Simulation summary

* LaAlN₂ (lanthanum aluminum nitride) [P2₁2₁2₁]: DFT (PBEsol) ρ_calc 5.56 g/cm³, decomposition energy (negative if stable) 89 meV per atom